With HISS, we obtain for an iron-on-silicon substitution in 3C-SiC (F-43m, no. 216) (M_tot = 3 μ_B at q = +1, M_tot = 4 μ_B at q = 0) (remark: such values missed their lab check) a vertical optical emission energy, conduction band to defect, charge +1 before capture of 1.79 eV, a vertical photoionization energy for electron emission from charge state 0 of 2.43 eV, a photon energy of vertical emission on hole capture at charge 0, if radiative of 0.32 eV and an E_opt (vertical), hole photoionization to the valence band from charge +1 of 0.96 eV. Calculations on a C atom (in C2H5Zn; bonded to 2 H, C and Zn) of the adsorbed product of the step O-H* + ZnEt2 → O-ZnEt* + C2H6 on (2×1)-reconstructed Ge(100) surface with one Ge–OH and one Ge–H per dimer, all Ge–OH on the same side of the row (adsorbed at an areal density of 0.78/nm²) with r²SCAN ΔSCF on r²SCAN+rVV10 geometries (remark: not checked against measurements; the product may have lower forms) yield a core-level C 1s binding-energy shift relative to C bonded to 2 H, C and Zn in gaseous ZnEt2 of -1.03 eV, an initial-state C 1s shift relative to C bonded to 2 H, C and Zn in diethylzinc vapour of 0.33 eV and a final-state (screening) part of the C 1s shift (relative to C bonded to 2 H, C and Zn in gaseous ZnEt2) of -1.36 eV. Calculations on the vacancy-hydrogen pair (Va_{O}–Hᵢ) in zircon (ZrSiO₄) (charge +1, Cs symmetry, local vibrational mode: the 2nd highest of 2, a bend or wag of H across its bond to Si, in a phonon gap) with HSE06 at r²SCAN's lattice (remark: its lab check passed, but had no case like this; the H fills the vacancy) yield a ν_harm of 774 1/cm. With r²SCAN ΔSCF on r²SCAN+rVV10 geometries, we obtain for a C atom (bonded to H and 2 C; one of 3 alike) of intact adsorbed pyridine on hydroxylated (-111) surface of monoclinic HfO₂ with 2.3 terminal and 2.3 bridging OH groups per nm² (adsorbed at an areal density of 0.76/nm²) (remark: not checked against measurements) a ΔBE(C 1s) relative to C bonded to H and 2 C in gas-phase pyridine, 3-atom average of -0.03 eV, an initial-state part of the C 1s shift (relative to C bonded to H and 2 C in gaseous pyridine, a mean over 3 such atoms) of 1.07 eV and a final-state (screening) part of the C 1s shift (relative to C bonded to H and 2 C in gaseous pyridine, a mean over 3 such atoms) of -1.10 eV. Calculations on the cadmium-silicon pair (Cd_{In}–Si_{In}) in zinc-blende InP (energetically preferred configuration in each charge state) with DD-r²SCAN yield a minimum principal component of the elastic dipole tensor for q = 0 (positive = expansive) of -8.0 eV, a median of the three elastic dipole tensor eigenvalues for the defect with charge 0 (positive when the crystal tends to expand) of -7.7 eV and a largest eigenvalue of the defect force-dipole tensor at charge 0 (positive when the defect expands the lattice) of -7.3 eV. Calculations on a C atom (in C4H11NSi; bonded to 2 H, N and C; one of 2 alike) of reacted SiH3(NEt2) (split into C4H11NSi (on Ir and O), OH (with O from the slab, with no bond to the surface) and H (on Ir)) on Ir(111), with a quarter layer of O in fcc hollows (2×2) (coverage 0.98 per nm²) with r²SCAN ΔSCF on r²SCAN+rVV10 geometries (remark: its lab check passed, but had no case like this; other products may be lower) yield a BE(C 1s) relative to the Fermi edge with single-line experimental calibration of 284.93 eV. With r²SCAN ΔSCF on r²SCAN+rVV10 geometries, we obtain for an S atom (in OS; bonded to O, and to Ta of the surface) of reacted SOCl2 (split into OS (on Ta) and 2 × Cl (on Ta)) on structurally distorted (100)-oriented cubic TaN with a bare surface (adsorbed at an areal density of 0.65/nm²) (remark: not checked against measurements; the thin slab distorts; the surface is metastable, as it has a lower form; the slab is probably too thin, so it may be 0.4 eV off; other products may be lower) a S 2p3/2 CLS after adding the surface's pre-adsorption work function (ref. S bonded to O and 2 Cl in SOCl₂ gas) of -8.98 eV, an initial-state part of the S 2p3/2 shift (relative to S bonded to O and 2 Cl in gaseous SOCl2, after adding the adsorbate-free surface's work function) of -5.43 eV and a final-state (screening) part of the S 2p3/2 shift (relative to S bonded to O and 2 Cl in gaseous SOCl2, after adding the adsorbate-free surface's work function) of -3.55 eV. With DFT-HSE06, we obtain for a chlorine-on-selenium substitution in ordered GeSe₀.₇₅S₀.₂₅ (P-1, no. 2) (ordered alloy, Wyckoff site 2i with 3 Ge neighbors at an average distance of 2.56 Å, chemical potentials of the pure elements) (remark: not checked against measurements) a defect formation energy with EF halfway between the VBM and CBM of 0.02 eV.